According to PBEsol, BiCuOTe (P4/nmm) (compare: mixture) has a volume in PBEsol of 19.01 Å³ per atom and a formation energy in PBEsol of -0.580 eV per atom.